Simulation summary

Calculations on Pt₄CuSb₃ (P6₃/mmc) with r2SCAN+rVV10 yield a D_calc of 13.38 g/cm³, an energy relative to the most stable decomposition products of 21 meV/atom, an E_coh of 4.97 eV/atom and an electronic density of states at the Fermi level N(EF) of 0.40 per eV per atom. Calculations on Na₅HfP₃ (P2₁/c) with DFT-HSE06 yield a theoretical smallest direct gap of 1.81 eV, a D_calc of 3.13 g/cm³ and an energy relative to the most stable decomposition products of -7 meV/atom. With DFT-r2SCAN, we obtain for MgMn3Ge2 (P4mm) a K0 of 68 GPa. Calculations on CoBe₃O (P4̄m2) with DFT-r2SCAN yield a largest site-resolved magnetic moment of 1.65 Bohr magnetons, a magnetization of 0.00 T, an unsigned degree of spin polarisation at EF of 0.00 % and an energy gain of the FM state over the most stable alternative spin configuration of -32.3 meV per magnetic atom.